Calculated properties

formula & symmetry & case & functional & remark & result \\
\hline
Ru(0001) with one hcp-bound O atom per four top-layer Ru atoms (2×2 periodicity) & - & C atom (in C13H17HfO; bonded to 3 H and C; 1.7 Å above the adsorbate-free surface's top heavy atom) of reacted Hf(MeCp)2Me(OMe) (split into C13H17HfO (on O) and CH3 (on Ru)), coverage 0.57 per nm² & PBEsol ΔSCF on r²SCAN+rVV10 geometries & not checked against measurements; other products may be lower & core-level C 1s binding-energy shift (relative to C bonded to 3 H and C in gaseous Hf(MeCp)2Me(OMe), after adding the adsorbate-free surface's work function) -0.78 eV \\
amorphous InGaZnO_x (In/Ga/Zn molar ratio 2/1/3) & - & O atom (bonded to 2 In and 2 Zn; 3.49 Å from the defect) at an O vacancy (charge 0; the missing O was bonded to 2 In, 1 Ga and 1 Zn; nearest metals In at 2.3 Å, In at 2.4 Å, Zn at 2.5 Å, Ga at 3.0 Å and Zn at 3.2 Å) & DFT-r2SCAN & such values missed their lab check; a learned potential made the glass & C_Q(¹⁷O) -2.63 MHz; asymmetry parameter of the nuclear quadrupole interaction 0.36 \\
pristine Ir(111) & - & ordered monolayer of the sulfonic acid C4H10O3S (R-SO3H → RSO3* + ½ H2, R = butyl), 3.93 molecules per nm², 1 per cell & rev-vdW-DF2 & not checked against measurements & WF of the uncoated surface 5.78 eV \\
amorphous InGaZnO_x (In/Ga/Zn molar ratio 1/3/6) & - & Zn atom (with a share of the trapped electrons; neighbours O at 1.91, 1.96 and 2.48 Å; nearest metal Ga at 2.51 Å; 1.54 Å from the defect) at an O vacancy holding one H (charge -1; as H on metal; the missing O was bonded to 1 In, 1 Ga and 2 Zn; nearest metals Zn at 1.5 Å, Ga at 1.7 Å, Zn at 2.0 Å, In at 2.6 Å and Ga at 3.5 Å) & DFT-r2SCAN & not checked against measurements; a learned potential made the glass; metals trap two of the electrons, and in HSE06 such forms are almost never as stable as charge +1; without the cell's charged background, about 0.2 eV higher per unit of positive charge; with the core hole its sign may differ & initial-state Zn 1s core-level binding energy shift relative to the Zn average in the defect-free film 0.99 eV; change in the atom's initial-state Zn 1s binding energy on introducing the defect 0.77 eV \\
amorphous InGaZnO_x (In/Ga/Zn molar ratio 2/3/1) & - & O atom (bonded to 1 In and 2 Ga; 3.89 Å from the defect) at an O vacancy (charge +2; the missing O was bonded to 1 In and 2 Ga; nearest metals Ga at 2.3 Å, Ga at 2.4 Å, In at 2.6 Å, Zn at 2.8 Å and Ga at 3.1 Å) & HSE06 on r²SCAN geometries & such values missed their lab check; a learned potential made the glass; includes a lasting rearrangement of the glass & C_Q(¹⁷O) 4.76 MHz \\
iridium oxide & P4₂/mnm, #136 & Ca diffusing by the vacancy mechanism, on Ir's site, paired with a vacancy of Ir & RPBE on r²SCAN geometries & not checked against measurements; a structure wasn't relaxed in its final electronic state; activation energies built on it missed their lab check & migration barrier in all three dimensions 4.20 eV; E_saddle,max (solute hops) − E_min (solute–vacancy pair) 1.96 eV \\
free-standing 2H-WS₂ monolayer with Te replacing one S atom and a neighbouring S atom missing from the same plane & - & - & dielectric-dependent range-separated hybrid r²SCAN & - & favoured charge state q for E_F in the middle of the gap 0.00 e; highest thermodynamically stable charge state 0.00 e; lowest accessible stable charge state q -1 e \\
hydroxylated monoclinic ZrO2(001), with 7.5 bridging OH per nm², after adsorbing 0.9 HCl per nm² & - & 1.07 nm² cell & r²SCAN+rVV10 & - & Q_Bader (mean, before modification) of surface Zr that ends up bonded to 1 added Cl 2.65 e; mean Bader charge of surface Zr bonded to 1 added Cl, after modification 2.67 e; mean Zr–O back-bond length before modification, for back bonds that stay intact, surface Zr bonded to 1 of the added Cl 2.110 Å; mean Zr–O back-bond length after modification, intact back bonds of surface Zr bonded to 1 added Cl 2.168 Å \\
decomposition of Si₃H₈* to SiH₃SiH₂* + SiH₃* on acac-covered Co/Si-terminated CoSi(100) at 2.6 acac/nm² & - & 1.56 nm² cell, acac: acetylacetonate & harmonic transition-state theory on rev-vdW-DF2 & this method missed its lab check on clean surfaces' barriers; an adsorbate has partly split; it may split as it lands & log10 k_fwd (s⁻¹) at 200 °C 1.9; log10 k_fwd (s⁻¹) at 300 °C 3.8; log10 k_fwd (s⁻¹) at 400 °C 5.1 \\
aqueous equilibrium [Ba(C₂HO₄)(H₂O)₇]⁺ + H₂O ⇌ [Ba(C₂O₄)(H₂O)₈] + H⁺ & - & ligand, in any protonation state: oxalate & PBE0-D3(BJ)/SMD//B3LYP-D4 with no outer waters and a literature proton hydration energy & the same calculation in ωB97M-V/SMD missed its lab check; the method's mean absolute error on like measurements is 4.1 log units & negative base-10 logarithm of the acid dissociation constant at 25 °C 9.2 \\
Pt on Si's site with added H near the interface of SiO2 on Si0.75Ge0.25(001) strained to Si & - & 3.4 Å into the Si0.75Ge0.25 from interface 1 & DFT-HSE06 & one site in one model; not checked against measurements & hydrogen binding energy (positive when bound, relative to the free atom) for a charge-conserving reaction at q = +1 2.49 eV; hydrogen binding energy (positive when bound, relative to the free atom) for a charge-conserving reaction at q = 0 2.27 eV; hydrogen binding energy (positive when bound, relative to the free atom) for a charge-conserving reaction at q = -1 2.63 eV; hydrogen binding energy (positive when bound, relative to the free atom) for a charge-conserving reaction at q = -2 2.54 eV; binding energy with respect to free atomic hydrogen (positive if favorable) for a Fermi level at the Si₀.₇₅Ge₀.₂₅ valence band edge 2.27 eV; E_b vs. free H atom (E_F = E_v + E_g/2 in Si₀.₇₅Ge₀.₂₅, > 0 if bound) 2.51 eV \\
Ga₃AlP₄ & P-43m, #215 & Ag in an interstitial position, an ordered alloy, with the pure elements as reservoirs & rev-vdW-DF2 with HSE06 band edges & a lower state may be missing; not checked against measurements & defect formation energy at mid-gap 2.50 eV; favored charge state for the Fermi level at the gap center 1 e \\
boron nitride & F-43m, #216 & S dopant on a N site paired with H in an interstitial position, charge 0 & DFT-r2SCAN & such values missed their lab check & initial-state chemical shift of the N 1s binding energy with respect to the defect-free host, averaged over 3 atoms located 1.6 Å from the center of the defect -0.31 eV; initial-state chemical shift of the N 1s binding energy with respect to the defect-free host, averaged over 3 atoms located 3.0 Å from the center of the defect -0.20 eV; ΔE_B(N 1s) w.r.t. perfect bulk (initial-state approx., 1 atom, 3.1 Å from defect center) 0.20 eV; initial-state chemical shift of the N 1s binding energy with respect to the defect-free host, averaged over 3 atoms located 4.0 Å from the center of the defect 0.24 eV \\
amorphous In-Ga-O with In:Ga = 3:1 & - & O atom (bonded to 5 In; to 4 In without the defect; 3.02 Å from the defect) at an O vacancy holding one H (charge -1; as H on metal; the missing O was bonded to 3 In and 1 Ga; nearest metals Ga at 1.7 Å, In at 1.9 Å, In at 2.4 Å, In at 2.5 Å and In at 3.6 Å) & DFT-r2SCAN & such values missed their lab check; a learned potential made the glass; it may ionize in a larger cell; metals trap two of the electrons, and in HSE06 such forms are almost never as stable as charge +1 & C_Q(¹⁷O) 2.19 MHz; asymmetry parameter of the nuclear quadrupole interaction 0.87 \\
gas-phase ion-pair formation e⁻ + LaCl3(NHMe2) → LaCl3⁻ + HNMe2⁺ + e⁻ & - & - & CCSD(T)//ωB97X-D3(BJ) & not checked against measurements & thermodynamic threshold energy at 0 K 8.28 eV \\
β-ZrF₄(100) + 1 ZrF₄ unit & - & reaction Zr* + 4 F* + CO(g) → ZrF4(CO)(g) at the added Zr atom (originally bonded to 6 F), 1.54 nm² cell & ωB97M-V//r²SCAN+rVV10 & not checked against measurements & overall reaction energy per atom removed 1.75 eV \\
SiH₂I₂(ads) → SiH₂I(ads) + I(ads) on tetragonal WSi₂(112) (Si termination, Si precoverage 14.5 nm⁻²) & - & 1.24 nm² cell & harmonic transition-state theory on optB88-vdW//rev-vdW-DF2 & the same calculation in rev-vdW-DF2 missed its lab check on clean surfaces' barriers; the barrier may be far too high, as the path may not begin at the reactant's lowest pose; the search may have missed a lower arrangement of the layer & reactive sticking coefficient at 300 °C (log10) -0.3 \\
gaseous Sb(SiMe3)Cl2⁻ & - & doublet, anion of: dichloro(trimethylsilyl)antimony & ωB97X-D3(BJ) & - & lowest Hirshfeld spin population (N_α − N_β) on one Cl atom 0.05; maximum Hirshfeld spin population ρ_s(Cl) 0.06 \\
LaF₃ (0001) surface & - & ligand transfer F* + CCl4 → Cl* + CFCl3, which hands Cl to a top La atom (originally bonded to 9 F), 1.33 nm² cell & rev-vdW-DF2//r²SCAN+rVV10 & r2SCAN+rVV10 missed its lab check on barriers; a lower path may exist; other bonds change too & activation energy from the adsorbed state 1.60 eV; transition-state energy relative to the separated reactants 1.16 eV; E_a,rev (from the adsorbed products) 1.78 eV; highest overall barrier between any state and a later state, with the desorption step counted 1.60 eV \\
product complex (PC) for the ligand exchange ReF₆(g) + Al(CH₃)₂Cl(g) → ReClF₅(g) + Al(CH₃)₂F(g) & - & doublet & ωB97X-D3(BJ) & - & entropy minus the summed entropies of the isolated reactants, all at 1 bar and 298 K -186.4 J/(mol K); length of the additional F-Al bond between the two reactants 1.83 Å; Mayer bond order (MBO) of the additional F–Al bond linking the reactants 0.54; sum of Hirshfeld charges on the atoms of the first reactant -0.11 e; sum of atomic spin populations over the first reactant 0.90 \\
triniobium aluminide & Pm-3n, #223 & unsupported (111) film with a thickness of 1.09 nm, made, 15 atomic layers, both faces Al-terminated & RPBE on rescaled r²SCAN geometries & - & Fermi-level DOS per atom 0.919 states/(eV atom) \\
4H-SiC(000-1) slab whose top C atoms each carry one H, after adsorbing 24.4 O per nm² & - & 0.98 nm² cell & r²SCAN+rVV10 & a rebuilt layer, which a real surface needn't reach; on the hexagonally stacked one of this polytype's two terraces & mean q_Bader(C) before modification, lifted surface C bonded to 1 added O atoms -2.19 e; mean Bader charge after the modification, lifted surface C bonded to 1 O of the added atoms 0.82 e \\
bcc-Mo Σ17(530)[001] STGB (solute: Ag) & - & 1.15 solute atoms per nm² & DFT-r2SCAN & this method missed its lab check & impurity segregation energy at its preferred segregation site, relative to its preferred site in bulk molybdenum (negative if bound) -0.89 eV \\
α-quartz SiO2 & P3221 & Mg on Si's site next to interstitial Li, charge +1, spin 1, about C2 symmetry, nucleus: O with 1 Si at 1.68 Å and 1 Mg at 1.96 Å, with the most spin, mean of 2 alike & DFT-HSE06 & the ground state is unsure & ¹⁷O principal hyperfine coupling constant (smallest in magnitude) 43.0 MHz; ¹⁷O principal hyperfine coupling constant (middle by magnitude) 43.2 MHz; principal component of A(¹⁷O) with the largest absolute value -151 MHz; core correction A_1c to the ¹⁷O Fermi-contact hyperfine coupling 54.0 MHz \\